{"compound": "In6MoO12", "space_group": "R-3", "method": "HSE", "remark": "doubtful", "effective mass of electrons [m_e]": 0.30}